DFT results

α-cristobalite SiO$_{2}$(101) surface with 4.9 single silanol groups per nm², band of the skeletal bend at N bonded to two C, Hf and N (mixed with the skeletal bend at Hf bonded to two Cl, two N and two O; 2 modes per cell) at the reacting site after the step O-HfCl3* + Me2NNH2 → O-HfCl2(NHNMe2)* + HCl (earlier: HfCl4 binds at O-H and loses Cl as HCl), 1.6 nm² cell
functional: rev-vdW-DF2
remark: not checked against measurements; the product may have lower forms
infrared intensity per cell for polarization perpendicular to the surface: 13 km/mol